Computed values

r2SCAN meta-GGA predicts that the neutral nitrogen vacancy in gallium aluminum nitride (Ga₄AlN₅) (I4̄m2, #119) (N-rich) has an E_f of 4.12 eV.

r2SCAN+rVV10 gives PtBrCl (R3̄m, #166) a compression modulus of 17 GPa.

r2SCAN meta-GGA gives fcc iron a largest site-resolved magnetic moment of 2.93 μB, a volume magnetization μ0M of 2.70 T, a magnitude of the spin polarisation of the Fermi-level density of states of 65 % and an energy advantage of parallel spin alignment over the best alternative arrangement of 296 meV per magnetic atom. When Fe (Fm-3m) is measured, the ordered moment is 0.7 μB (fcc, for Fe, metastable fcc phase). When Fe (fcc, Fm-3m) is measured, the saturation moment per atom is 2.5 μB (film, metastable fcc, epitaxial, high-spin, lattice constant 3.65 A).

r2SCAN+rVV10 predicts that the (100) surface of Tm2PbTe (I41/amd) has a work function φ of 3.93 eV.

the study of doping limits (r2SCAN, against HSE06's band edges) predicts that scandium oxysulfide (P6₃/mmc, #194) has a depth of the n-type pinning level below the bottom of the conduction band of -0.51 eV, an E_pin(p-type) − E_VBM of 0.03 eV and a min(n-type doping limit below CBM, p-type doping limit above VBM) of -0.51 eV.

r2SCAN+rVV10 gives SrAg2BiSb (P4/nmm) a theoretical electronic band gap of 0.00 eV.

r2SCAN+rVV10 gives mercury zinc cobalt telluride (Hg₈Zn₃CoTe₁₂) (P1, #1) a modulus of rigidity of 16 GPa and a Young modulus of 44 GPa.

r2SCAN with spin-orbit coupling gives Cu₂CdGeTeS₃ (Cm, #8) a CBM spin splitting (r2SCAN) of 8 meV, a r2SCAN k-linear spin-splitting coefficient at the CBM of 0.49 eV Å, a Rashba contribution to the spin texture at the conduction band edge (r2SCAN) of 99 %, a uniaxial spin fraction at the CB edge (r2SCAN) of 59 %, an overall weight of one spin axis in the CB-edge spin texture with the r2SCAN meta-GGA of 59 % and a valley splitting Δv of the valence band edge at the r²SCAN level of 0.000 meV.